Simulation summary

crystal  symmetry  theory  remark  result
K4U3Si4O17  C2/m  r²SCAN+U  -  shortest Si–O bond length 1.62 Å; shortest U–O bond length 2.01 Å; shortest K–O bond length 2.80 Å
Mg5In6Bi  Immm  r2SCAN  -  calculated bandgap energy 0.00 eV
Hf3SbS8  R-3m, No. 166  r²SCAN+rVV10  -  second-order elastic constant C11 140 GPa; second-order elastic constant C12 31.7 GPa; second-order elastic constant C13 10.1 GPa; second-order elastic constant C33 32.2 GPa; second-order elastic constant C44 6.2 GPa; second-order elastic constant C14 1.8 GPa
CuPd4Ta  C2/m, No. 12  r2SCAN  -  wavelength of the dip in R(λ) 480 nm; reflectance at the dip minimum 53 %
K2RbCsOI2  I4mm, No. 107  r²SCAN + SOC  -  hole-band spin splitting 0.00 meV; spin splitting ΔCB 0.00 meV
Ga2VNb3C2  P3m1, No. 156  r2SCAN  -  bulk resistivity times mean free path along the axis where the product is largest 35.8 ×10⁻¹⁶ Ω m²
ZnPd7  Fm-3m, No. 225  r2SCAN  -  intensity reflection coefficient at 450 nm 61 %; intensity reflection coefficient at 550 nm 66 %; intensity reflection coefficient at 633 nm 72 %; intensity reflection coefficient at 650 nm 73 %
C9H16O4  P-1  r²SCAN+rVV10  -  hole eff. mass (a direction) 14 m0
Ga8Pd3Y3  Immm, No. 71  r2SCAN  -  calculated bandgap energy 0.00 eV
VNpCaO6  P2_1/c, No. 14  r²SCAN+U  -  average net Bader charge per Ca atom 1.67 e; average net Bader charge per Np atom 2.71 e; average net Bader charge per V atom 2.28 e; average net Bader charge per O atom -1.11 e
K2TlAgF6  P21/c  r2SCAN  -  calculated bandgap energy 1.26 eV
SnYSe  I4/mmm, No. 139  r²SCAN+rVV10  -  imaginary part of the interband dielectric function at 0.5 eV 5.2; imaginary part of the interband dielectric function at 0.75 eV 7.6; imaginary part of the interband dielectric function at 1 eV 4.3; imaginary part of the interband dielectric function at 1.25 eV 5.3; imaginary part of the interband dielectric function at 1.5 eV 11; imaginary part of the interband dielectric function at 2 eV 4.5
Sn3Rh4La2Ca  P-4m2, No. 115  r2SCAN  -  bandgap calculated with spin–orbit coupling (SOC) 0.00 eV
SmMn2O5  Pbam  r²SCAN+U  -  hole eff. mass (a direction) 4.4 m0; m*h,∥c 4.5 m0
Sr4Ti3NbO12  Im-3m  r²SCAN+U  -  density of states at the Fermi energy 0.21 per eV per atom
PuMgI4  P2/m, No. 10  HSE06  -  calculated bandgap energy 0.42 eV
C9H9CuNO2S  P-1, No. 2  r²SCAN+rVV10  -  second-order elastic constant C44 4.6 GPa; second-order elastic constant C55 10.2 GPa; second-order elastic constant C66 6.4 GPa; second-order elastic constant C14 -1.1 GPa; second-order elastic constant C15 -2.6 GPa; second-order elastic constant C16 2.8 GPa
GaV8  Fmmm, No. 69  r2SCAN  -  free-carrier plasma energy without interband screening 2.59 eV; ħω of the lowest plasmon 19.63 eV; solar absorptance αs (opaque) 39 %; luminous transmittance of a 10 nm thick film 19 %; interband ε2 averaged over 800–2500 nm 56
C10H10CuN2O6P2  P-1, No. 2  r²SCAN+rVV10  -  electron occupation of the 2p subshell per carbon atom 2.9; C 2p-band center vs. VBM (occupied states) -5.16 eV; electron occupation of the 3p subshell per phosphorus atom 1.3; P 3p-band center vs. VBM (occupied states) -6.11 eV; electron occupation of the 2p subshell per oxygen atom 5.0; O 2p-band center vs. VBM (occupied states) -3.56 eV
Pb4Na15  I-43d, No. 220  r2SCAN  -  wavelength of the dip in R(λ) 420 nm; reflectance at the dip minimum 47 %
Zn2PuLaAs2O2  P4mm, No. 99  r2SCAN  -  Pu spin moment magnitude (with SOC) 4.17 μ_B; total spin magnetic moment with spin-orbit coupling 4.83 μB per formula unit
huntite-type NdFe3B4O12  -  HSE06  4f levels left out  calculated bandgap energy 3.73 eV
ScMg6S8  Fm-3m, No. 225  r2SCAN  -  imaginary part of the interband dielectric function at 3 eV 0.04; imaginary part of the interband dielectric function at 5 eV 3.7
MnRbICl6  Cm, No. 8  r²SCAN+U+rVV10  -  total magnetic moment per atom 0.33 μ_B/atom
C10H10O12Zn2  P21/c  r²SCAN+rVV10 shifted to the HSE06 gap  -  direct optical absorption onset E_onset at 1 μm⁻¹ 4.27 eV; calculated onset energy in excess of the band gap Eg 0.01 eV; direct optical absorption onset E_onset at 10 μm⁻¹ 4.42 eV; direct absorption coefficient at 589 nm 0.00 per μm; ideal solar conversion efficiency of a 0.5 micron thick PV cell without phonon-assisted absorption 0.0 %
Co2Na5S4Br  I4mm, No. 107  r2SCAN  -  Néel point 142 K; mean-field critical temperature 490 K; asymptotic Curie temperature -489 K; magnon bandwidth 91 meV; fastest spin-wave speed 43 km s⁻¹; minimum spin-wave velocity 14 km s⁻¹
AuCaSrSi3  Fmmm, No. 69  r2SCAN  -  rigidity modulus 52.3 GPa; modulus of elasticity in tension 127 GPa; Poisson's ratio ν 0.21; D_calc 5.04 g cm⁻³; B 68.7 GPa; universal anisotropic index 0.82
IrZr4N2  Cmcm, No. 63  r2SCAN  -  density of states at the Fermi energy 0.41 per eV per atom
Ga2InSc6  Immm, No. 71  r2SCAN  -  real part ε1 of the complex permittivity for 633 nm light -3.4; ε2 at 633 nm 16
AlMn4Hf5  P4/mmm, No. 123  r2SCAN  -  Hf 5d partial density of states at the Fermi level per eV per Hf atom 0.53; Mn 3d partial density of states at the Fermi level per eV per Mn atom 0.75; Al 3p partial density of states at the Fermi level per eV per Al atom 0.12
CoRhIr  P3m1  r2SCAN  -  DOS at the Fermi level (SOC included) 1.16 per eV per atom; atomization energy per atom with SOC 5.40 eV per atom
Ga2Fe7Sc3  R-3m, No. 166  r2SCAN  -  B0 113 GPa